Simulation summary

Task: estimate the r2SCAN on r2SCAN+rVV10 geometries result for a W atom (in F5W; bonded to 5 F, and to 2 O of the surface) of the adsorbed product of the step WF6 → WF5* + F* on bare monoclinic HfO2(-111) (coverage 0.76 per nm²) (remark: the product may have lower forms).
Answer: W Bader charge (ground state) 3.26 e

Task: estimate the r2SCAN on r2SCAN+rVV10 geometries result for a surface W atom (bonded to 10 W, and to S of the adsorbate; 0.1 Å above the adsorbate-free surface's top heavy atom; one of 2 alike) beside intact adsorbed H2S on clean W(110) surface (coverage 0.88 per nm²) (remark: at best metastable, as a reacted form is lower).
Answer: W Bader charge (ground state) 0.12 e and QTAIM charge of W in the presence of the core hole, including the hole's charge -0.47 e

Q: What does r2SCAN meta-GGA give for substitutional tungsten on an ruthenium site in a-Ru<sub>46</sub>W<sub>28</sub>N<sub>26</sub> (mean over sites) (remark: a learned potential made the glass)?
A: The Q<sub>B</sub>(W) is 1.01 e, the Bader atomic volume of W is 13.5 Å3, the magnetic moment of W is 0 μB and the d<sub>NN</sub> of W is 2.01 Å.

Q: What does r2SCAN meta-GGA give for an extra W atom in hydrogenated amorphous silicon carbonitride (SiCN:H) with 39% H (charge 0, mean over cells) (remark: the glass is a bond-switching model)?
A: The W Bader charge, initial configuration of migration is 1.48 e, the N↑ − N↓ in the initial state of migration is 0.0 μB, the distance between W and the closest neighboring atom in the initial configuration for migration is 1.70 Å and the strain energy of the glass in the initial state of migration is 10.35 eV.

Task: estimate the r2SCAN on r2SCAN+rVV10 geometries result for a W atom (bonded to 6 Cl, and to Ir of the surface) of intact adsorbed WCl6 on clean Ir(111) surface (coverage 0.98 per nm²) (remark: at best metastable, as a reacted form is lower).
Answer: W Bader charge (ground state) 2.03 e, QTAIM charge of W in the presence of the core hole, including the hole's charge 1.56 e and Bader electron gain ΔN of the adsorbate in response to core ionization (overestimates the transferred charge) 1.16

Q: What does r2SCAN meta-GGA give for vacancy-mediated W diffusion in tetragonal Ru<sub>2</sub>Al<sub>3</sub> [I4/mmm] (on Al's site, paired with a vacancy of Al)?
A: The QTAIM (Bader) net atomic charge of W at the saddle point is -0.25 e, the magnetic moment of W at the transition state is 0 μB, the relaxation volume at the saddle point is -5.4 Å3, the shortest W-Ru interatomic distance at the saddle point is 2.44 Å and the shortest W-Al interatomic distance at the saddle point is 2.64 Å.

Q: What does r2SCAN meta-GGA give for substitutional tungsten on an titanium site in a-Ru<sub>50</sub>Ti<sub>50</sub> (mean over sites) (remark: a learned potential made the glass)?
A: The Q<sub>B</sub>(W) is 0.37 e, the Bader atomic volume of W is 15.8 Å3, the magnetic moment of W is 0 μB and the d<sub>NN</sub> of W is 2.50 Å.

Q: What does r2SCAN meta-GGA give for W interstitial migration in orthorhombic dinickel silicide (Ni<sub>2</sub>Si) [Pnma] (axes b < a < c)?
A: The net atomic charge of W from Bader analysis, lowest-energy state is 0.58 e, the μ(W) in the lowest-energy state is 0 μB, the relaxation volume in the lowest-energy state is 25.1 Å3, the shortest W-Si distance in the lowest-energy state is 2.44 Å and the shortest W-Ni distance in the lowest-energy state is 2.62 Å.

Q: What does r2SCAN meta-GGA give for a W atom (bonded to 10 W at 2.64 to 3.15 Å and 1 Hf at 3.18 Å; 3.8 Å from the defect's centre; in the electrode's outer plane) at C on O's site (1.4 Å outside the electrode's outer plane) in a stack of monoclinic HfO2(010) between W(110) electrodes (remark: one small model of the interface; atoms move off their sites)?
A: The W Bader charge (ground state) is -0.29 e.

Q: What does r2SCAN meta-GGA give for the Re<sub>W</sub>–P<sub>Se</sub> center in 2H-tungsten diselenide (2H polytype, at the measured lattice, charge 0)?
A: The 2-atom average of the W net atomic charge (Bader) at 4.2 Å from the defect center is 1.10 e.

Q: What does r2SCAN meta-GGA give for the W<sub>In</sub>–Ga<sub>In</sub> center in bixbyite indium oxide (charge +3, on the In site with 6 O at 2.13 to 2.23 Å, atom: W with 6 O at 1.85 to 2.11 Å, part of the defect)?
A: The net Bader charge on W in the ground state is 3.02 e.